Simulation summary

revPBE predicts that chalcopyrite ZnSnP2 [I-42d] has a formation energy of -0.21 eV atom⁻¹. In the lab, ZnSnP2 (I-42d) shows a formation enthalpy of -86.6 kJ/mol.
HSE06+D3 gives Bi4Si3O12 [I-43d] a formation energy of -2.09 eV atom⁻¹.